First-principles data

TiRu2Ni (space group P4/mmm) / MACE-MPA-0 (machine-learned potential) / volume 13 Å³ per atom
Li4BaN2 (space group I4_1/amd) / vdW-DF2 / volume 15 Å³ per atom